First-principles data

- Zr8Ge7WO32 [I-4, #82]: r2SCAN meta-GGA largest atomic moment 0.76 μB, magnetisation 0.00 T, lead of parallel spins over the best other order -2 meV per magnetic atom